r2SCAN run on La6GaAl2 [Immm] finished: Re(ε) at 633 nm = -7.3, imaginary permittivity ε″ at 633 nm = 23
r2SCAN run on LaIrGe3 [I4mm, No. 107] finished: Re(ε) at 633 nm = 2.7, imaginary permittivity ε″ at 633 nm = 23
r2SCAN run on TiPd6Cu [P4/mmm, No. 123] finished: Re(ε) at 633 nm = -2.6, imaginary permittivity ε″ at 633 nm = 43
r2SCAN run on Ti2Nb6Ru [C2/m, No. 12] finished: Re(ε) at 633 nm = -4.5, imaginary permittivity ε″ at 633 nm = 29
r2SCAN+U run on CeAc2CrO6 [Fm-3m, No. 225] finished: Re(ε) at 633 nm = 5.5, imaginary permittivity ε″ at 633 nm = 0.61
r2SCAN run on Zn2In [P63/mmc, No. 194] finished: Re(ε) at 633 nm = -41, imaginary permittivity ε″ at 633 nm = 21
r2SCAN run on Yb3Ga8 [Immm, No. 71] finished: Re(ε) at 633 nm = 6.7, imaginary permittivity ε″ at 633 nm = 22
r2SCAN run on Zr3CuAu2Al3 [P-62m, No. 189] finished: Re(ε) at 633 nm = 3.3, imaginary permittivity ε″ at 633 nm = 26
r2SCAN run on ScCuAg [P4/mmm, No. 123] finished: Re(ε) at 633 nm = 5.2, imaginary permittivity ε″ at 633 nm = 16
r2SCAN run on HfTiInC [P-6m2, No. 187] finished: Re(ε) at 633 nm = 5.7, imaginary permittivity ε″ at 633 nm = 18
r2SCAN+rVV10 run on MnVS4 [P2/m, No. 10] finished: Re(ε) at 633 nm = 8.3, imaginary permittivity ε″ at 633 nm = 9.9
r2SCAN run on NbVW4 [P4/mmm, No. 123] finished: Re(ε) at 633 nm = -1.2, imaginary permittivity ε″ at 633 nm = 24
r2SCAN run on LaNi2Ge [R-3m, No. 166] finished: Re(ε) at 633 nm = -5.2, imaginary permittivity ε″ at 633 nm = 14
r2SCAN run on Pt7InB2 [C222, No. 21] finished: Re(ε) at 633 nm = -1.8, imaginary permittivity ε″ at 633 nm = 21
r2SCAN run on Zr3Pd2Al4 [C2/m] finished: Re(ε) at 633 nm = 1.4, imaginary permittivity ε″ at 633 nm = 20
r2SCAN run on Sc4C2SbSe [P-6m2] finished: Re(ε) at 633 nm = 8.4, imaginary permittivity ε″ at 633 nm = 11
r2SCAN run on Mg2Ag5Ga5 [C2/m, No. 12] finished: Re(ε) at 633 nm = -22, imaginary permittivity ε″ at 633 nm = 20
r2SCAN run on CuNb2Te4 [C2/m, No. 12] finished: Re(ε) at 633 nm = 11, imaginary permittivity ε″ at 633 nm = 12
r2SCAN run on ZrTiCSb [P-6m2, No. 187] finished: Re(ε) at 633 nm = -2.5, imaginary permittivity ε″ at 633 nm = 20
r2SCAN run on La3RuAl3Si2 [P-62m, No. 189] finished: Re(ε) at 633 nm = 12, imaginary permittivity ε″ at 633 nm = 22
r2SCAN run on Ag4AuZn3 [Pmm2] finished: Re(ε) at 633 nm = -20, imaginary permittivity ε″ at 633 nm = 9.3
r2SCAN run on SrPd4SbP2 [P4/mmm, No. 123] finished: Re(ε) at 633 nm = -3.9, imaginary permittivity ε″ at 633 nm = 8.4
r2SCAN run on BaRh4Si4 [I4/m, No. 87] finished: Re(ε) at 633 nm = -1.5, imaginary permittivity ε″ at 633 nm = 17
r2SCAN run on LaAg8Ga4 [I4/mmm, No. 139] finished: Re(ε) at 633 nm = -13, imaginary permittivity ε″ at 633 nm = 18